First-principles data

- (Sc_Al, V_N) defect pair at the 180° domain wall parallel to (11-20) in hexagonal wurtzite AlN, the armchair inversion boundary, charge +1, defect at (0.333, 0.667, 0) and (-0.333, 0.333, 0) of the non-polar parent's cell, one defect per 107 Å² of wall, wall moving held flat: PBEsol on r²SCAN+rVV10 geometries (remark: not checked against measurements; uncorrected for its images' field, which can attract the wall) overall DW propagation barrier across the defect site (easier direction) 2.170 eV, maximum cumulative energy rise as the domain wall passes the defect, harder direction 2.208 eV
- missing O atom at the (100) 180° domain wall of ferroelectric orthorhombic HfO2 (space group Pca2₁), with the tetragonal pattern reversed and the polar layers in register, charge +2, defect at (0.25, 0.25, 0.25) of the non-polar parent's cell, 4-fold O site, one defect per 51 Å² of wall, wall moving with oxygen crossing the cation plane: HSE06 on r²SCAN+rVV10 geometries (remark: not checked against measurements; the wall slides freely from some places; uncorrected for its images' field, which can attract the wall) overall DW propagation barrier across the defect site (easier direction) 0.602 eV, maximum cumulative energy rise as the domain wall passes the defect, harder direction 0.610 eV